With PBEsol, we obtain for anatase-type TiO₂ with Sn occupying 1 of the Ti sites in 8 formula units ((101) film at -2% biaxial strain, space group Cm, the ideal anatase cell's axes) (remark: not checked against measurements; includes local shifts around the defects) a mean polar displacement of Ti along a of 0.015 Å, a mean polar displacement of Ti along b of 0.000 Å, a mean polar displacement of Ti along c of 0.002 Å and an ionic polarization from formal charges of 1.3 μC/cm².